Computed values

With r2SCAN+D4, we obtain for rhombohedral aluminum(10-11) [R-3m] (17.5 Å thick film) (remark: doubtful: it includes the strain energy of another functional's geometry) a surface energy γ of 0.84 J m⁻². Experiment gives Al (fcc, Fm-3m) a mean surface energy of 1.1 J/m². Calculations on Pt(Ag) (site 2 of 2) in 4H-silver [P63/mmc] (6.25% Pt-doped) with r2SCAN meta-GGA yield a lattice parameter along the a axis of 2.900 Å, a c-axis lattice parameter of 9.435 Å, an average distance from the impurity site to the 12 nearest atoms of 2.887 Å and a volume change per atom of -0.972 %.